Computed values

Formula & Space group & Theory & Mass per unit volume [g cm⁻³] & Decomposition energy (negative if stable) [meV/atom] & Atomisation energy per atom [eV per atom] \\
\hline
GdIBrCl & Cmc21, orthorhombic & r2SCAN+rVV10 & 5.50 & 26 & 4.24 \\